DFT results

Li2 S3 Si1 (Pna21) by r2SCAN meta-GGA -> atomic volume 20 Å³ per atom